Calculated properties

With r2SCAN, we obtain for Al2PAs [C2/m] (remark: without LO-TO splitting) a highest optical phonon frequency at Γ of 460 cm⁻¹.
Calculations on intermetallic TaVNi6 [#65] (ε_[100] = +3%, uniaxial) with HISS yield a N(E) within ~0.2 eV of E_F of 0.291 states/eV per atom, a total energy per atom referenced to zero strain of 9.186 meV atom⁻¹ and an axial stress under uniaxial loading (tensile positive) of 8.709 GPa.
With PBEsol, we obtain for NaAg2ScCl6 (sodium silver scandium chloride) [#146] a ΔE_f of -1.4 eV per atom.
Calculations on intermetallic BaPtZn3 [#107] with r²SCAN+SOC yield an average volume per atom of 21 Å³/atom.